Calculated properties

formula & symmetry & theory & theoretical bandgap [eV] & experiment \\
\hline
PuFrF6 & R-3 & HSE06 & 3.9 & - \\
Ga2CuAsTe2 & I-4m2 & GW (G0W0@r2SCAN) & 1.0 & - \\
monteponite (cadmium monoxide) & - & GW (G0W0@HSE06) & 1.4 & optical gap = 2.5 eV (direct) \\
Ra2YPtO6 & Fm-3m & HSE06 & 0.6 & - \\